Calculated properties

We ran CCSD(T)//ωB97X-D3(BJ) on the reaction of RuF5 with SiHCl3 to form Ru(SiCl3)F4 and HF in the gas phase (remark: not checked against measurements; a species has a lower, rearranged form) and found that its reaction enthalpy at 298 K is -166.4 kJ/mol.
When the bimolecular gas-phase exchange Rh(CH2CHCH2)(CO)2 + Ga(CH3)3 → Rh(CH3)(CO)2 + Ga(CH2CHCH2)(CH3)2 is calculated with CCSD(T)//ωB97X-D3(BJ) (remark: not checked against measurements), the reaction enthalpy at 298 K is 168.3 kJ/mol.